First-principles data

Within HSE06, YPtIn (P-62m) (r2SCAN structure) is found to have a product of bulk resistivity and electron mean free path for current along a, with constant mean free path of 21.1 ×10⁻¹⁶ Ω m², a c-axis ρ₀λ figure of merit in the constant-mean-free-path approximation of 9.44 ×10⁻¹⁶ Ω m² and a resistivity-mean free path product ρλ in the constant-λ approximation (from the orientationally averaged conductivity) of 15.0 ×10⁻¹⁶ Ω m². Within PBEsol, PdIn (Pm-3m) (remark: not checked against measurements) is found to have a ρ₀ × λ, isotropic constant electron mean free path of 8.85 ×10⁻¹⁶ Ω m². tetragonal Au2 Sc1 (I4/mmm) (structure optimized with r2SCAN) was studied in r2SCAN with spin–orbit coupling, where its product of bulk resistivity and electron mean free path for current along a, with constant mean free path equals 15.5 ×10⁻¹⁶ Ω m², its c-axis ρ₀λ figure of merit in the constant-mean-free-path approximation equals 19.4 ×10⁻¹⁶ Ω m² and its resistivity-mean free path product ρλ in the constant-λ approximation (from the orientationally averaged conductivity) equals 16.6 ×10⁻¹⁶ Ω m². Within PBEsol, MnP-type platinum monosilicide (DFT-r2SCAN optimised structure, b0 < a0 < c0) (remark: the lattice has imaginary phonons at 295 K in one or more functionals) is found to have a product of bulk resistivity and electron mean free path for current along a, with constant mean free path of 15.8 ×10⁻¹⁶ Ω m², a resistivity–mean free path product for transport along b, constant-λ approximation of 16.9 ×10⁻¹⁶ Ω m², a c-axis ρ₀λ figure of merit in the constant-mean-free-path approximation of 18.8 ×10⁻¹⁶ Ω m² and a resistivity-mean free path product ρλ in the constant-λ approximation (from the orientationally averaged conductivity) of 17.1 ×10⁻¹⁶ Ω m².